Computed values

* Bi3InS2Te4 (space group R3m): PBEsol+D3(BJ) (remark: doubtful: it includes the strain energy of another functional's geometry) formation enthalpy -0.34 eV per atom
* Sb4SeS2 (space group R-3m): rVV10 average volume per atom 28.0 Å3/atom